First-principles data

DFT-r2SCAN predicts that TaRu3 [I4/mmm] has a plasma frequency of 6.1 eV, an rms electron speed at E<sub>F</sub> of 0.46 ×10⁶ m/s, an ω<sub>log</sub> of 17 meV, a λ-weighted rms phonon frequency √⟨ω²⟩ of 18 meV, a λ⟨ω²⟩ of 240 meV² and a phonon energy ħω where cumulative λ(ω) reaches λ/2 of 17 meV.